PBEsol+DMFT run on SrMnNiGe2 [I-4m2, no. 119] finished: long-time d-shell moment in the paramagnet (maximum over sites) = 2.883 μ_B, largest instantaneous d-shell moment m_inst = 3.210 μ_B
HSE06 hybrid DFT run on CuGa2AsTe2, (100) film, thickness ≈ 10 Å, indices referred to the ordered cell, Sb substituted for the outermost As finished: computed electronic band gap = 0.38 eV
r2SCAN+SOC run on TaNbMo4P6 [P-6m2, no. 187], neutral antisite molybdenum on the niobium sublattice (MoNb), cell size N_atoms = 48 finished: electronic density of states near the Fermi level (within about 0.4 eV) = 0.417 states/eV per atom
r2SCAN+SOC run on Y3In4 [R-3], neutral In vacancy (8-fold site), 28-atom cell, Y-rich (remark: doubtful: it includes the strain energy of another functional's geometry) finished: defect formation energy = 0.30 eV
mBEEF run on TaV2Fe3 [P4/mmm, no. 123], (101) slab, thickness t = 10.7 Å finished: E_vac − E_F = 3.87 eV
GGA-PBEsol run on CdAs2 [I4122, no. 98] finished: computed electronic band gap = 0.24 eV [measured: band gap = 1.0 eV (tetragonal)]
GGA-PBEsol run on Y2CuAl3 [Cm] finished: electronic density of states near the Fermi level (within about 0.2 eV) = 0.675 states/eV per atom, G_H = 53.72 GPa, Hill-averaged Young's modulus = 132.4 GPa, ν (Hill average) = 0.233, polycrystalline longitudinal elastic wave velocity v_l = 5.851 km/s, polycrystalline transverse sound velocity = 3.453 km/s
r2SCAN meta-GGA run on MgTi2Pt2 [P4/mbm, no. 127] finished: electronic density of states near the Fermi level (within about 0.4 eV) = 0.630 states/eV per atom
r2SCAN+SOC run on Ni3InSn2 [P6/mmm, no. 191], neutral indium vacancy (VIn), relative to the pure elements, supercell of 36 atoms finished: defect formation energy = 2.41 eV
DSH run on Cd2SSe [Pm, no. 6] finished: computed largest gap near E_F = 2.064 eV, computed ε(lowest unoccupied) − ε(highest occupied) = 2.064 eV
HSEsol run on MnNb2Ge [Ama2, no. 40] (remark: doubtful: a missing or small moment may come from starting with too little spin, or none) finished: electronic density of states near the Fermi level (within about 0.4 eV) = 0.389 states/eV per atom, excess enthalpy over a mechanical mixture of Pm-3n Mn3Ge and Pm-3n Nb3Ge = 351.1 meV per atom
HSE12s run on MnNiCu2 [I4/mmm, no. 139], (100) slab, thickness t = 3.5 Å finished: electronic density of states near the Fermi level (within about 0.2 eV) = 0.270 states/eV per atom, spin polarization ratio near the Fermi energy = -8.28 %, largest on-site spin moment = 4.413 μ_B
r2SCAN meta-GGA run on MnPt8 [I4/mmm, no. 139], neutral platinum vacancy (VPt) (next to 1 Mn and 11 Pt), cell size N_atoms = 27 finished: electronic density of states near the Fermi level (within about 0.4 eV) = 1.076 states/eV per atom, spin polarization ratio near the Fermi energy = 16.41 %, largest on-site spin moment = 4.162 μ_B
SCAN+rVV10 run on Sc3Pt2 [P-3m1, no. 164] finished: computed electronic band gap = 0.00 eV
SevenNet-l3i5 (machine-learned potential) run on SrIn5 [P6/mmm, no. 191], neutral interstitial oxygen atom (O_i), 36-atom host supercell, Sr-rich regime finished: defect formation energy = -2.79 eV
HSEsol run on AgCu3In [P-1, no. 2], (001) slab, thickness t = 18.2 Å finished: computed electronic band gap = 0.00 eV
PET-OMAD-S (machine-learned potential) run on CaHSBr [P63mc], (11-20) surface, 8.7 Å film finished: surface formation energy = 0.32 J/m²
HISS run on α-TiAu, zirconium replacing gold (ZrAu), substituted fraction x = 1/16 finished: electronic density of states near the Fermi level (within about 0.4 eV) = 0.412 states/eV per atom
HSE06 hybrid DFT run on In3Ga2AlAs6 [P2], Pb substituting for In (site 2 of 2), 1 in 6 finished: computed largest gap near E_F = 0.248 eV, computed ε(lowest unoccupied) − ε(highest occupied) = 0.000 eV
GGA-PBEsol run on TaCoSi [F-43m, no. 216], niobium replacing tantalum (NbTa), substituted fraction x = 1/8 finished: substitutional energy = -0.03 eV
r2SCAN meta-GGA run on CsBi2F7 [Cmmm], (100) surface, 14.5 Å film finished: surface formation energy = 0.29 J/m²
GGA-PBEsol run on V4InC2As [P-6m2] (remark: without LO-TO splitting) finished: highest optical phonon frequency at Γ = 680 1/cm
HSE06 hybrid DFT run on Mg3YZn3 [P63/m, no. 176], (0001) slab, thickness t = 6.8 Å finished: computed electronic band gap = 0.00 eV
GGA-PBEsol run on Tl2HgBr4 [C2/m, no. 12], (001) slab, thickness t = 14.8 Å finished: EA = 3.75 eV